Formula & Space group & System & Method & Remark & Result \\
\hline
wurtzite aluminium nitride & P63mc, #186 & Ge_Al–Zn_Al center, charge +1, spin 1/2, about C1 symmetry, nucleus: Ge with 4 N at 1.83 to 1.88 Å, part of the defect, 3.76 Å from the atom with the most spin & HSE06 & the isotropic part lacks core polarization & isotropic ⁷³Ge hyperfine coupling a 0.80 MHz; axial ⁷³Ge hyperfine coupling b (A∥ = a + 2b) -0.06 MHz \\
ferroelectric lithium metatantalate & R3c, #161 & point defect Sn_Ta & HSE06 & the host's gap is unsure; not checked against measurements & transition level above valence band (+1/-1) 1.11 eV; transition level below conduction band (+1/-1) 4.32 eV \\